DFT results

Formula  Space group  System  Method  Calculated smallest direct gap [eV]
monoclinic As₂SSe₂  #12  -  evGW0@r2SCAN  1.418
tetragonal Ba₂Ca₂P₂O  #139  using the Ba₂Ca₂As₂O cell parameters  SCAN  0.957